Cu2V2O7 (Fdd2), (010) surface, 15.2 Å film by r2SCAN+D3(BJ) (remark: not the ground state) -> magnetic moment per atom 0.18 μB per atom
CrCu₂Cs₂Te₄ (No. 12) by PBEsol -> magnetic moment per atom 0.31 μB per atom
Ni₃PtCo₃ (No. 176), (0001) surface plane, 8.2 Å film by HSEsol -> magnetic moment per atom 1.34 μB per atom
Mn₂As, (110) slab, about 8 Å thick, with Cu for the outermost Mn by optPBE-vdW -> magnetic moment per atom 0.59 μB per atom